Computed values

Tl₃La₂HoTe₆ (space group C2/m) by HSE06 (remark: 4f levels left out) -> calculated band gap 1.2 eV